Computed values

TiSi2(001) (Strukturbericht C54, clean surface), surface Ti atom (bonded to 8 Si, and to In of the adsorbate; 0.1 Å below the adsorbate-free surface's top heavy atom) beside reacted InMe3 (split into C2H6In (on Si and Ti) and CH3 (on Si)), areal coverage of 0.64 per square nanometer; RPBE ΔSCF on r²SCAN+rVV10 geometries (remark: its lab check passed, but had no case like this; the thin slab distorts; the surface is metastable, as it has a lower form; other products may be lower); core-level Ti 2p3/2 binding-energy shift (relative to the substrate's own line) 0.44 eV
fully oxygen-covered TiN(111), with the O adatoms extending the N sublattice and a third of them carrying H, surface Ti atom (bonded to 2 O and 3 N, and to N of the adsorbate; 1.1 Å below the adsorbate-free surface's top heavy atom; one of 2 alike) beside intact adsorbed NO, areal coverage of 1.08 per square nanometer; RPBE ΔSCF on r²SCAN+rVV10 geometries (remark: its lab check passed, but had no case like this; an idealized termination; a bond of the surface opens); core-level Ti 2p3/2 binding-energy shift (relative to the substrate's own line) 0.31 eV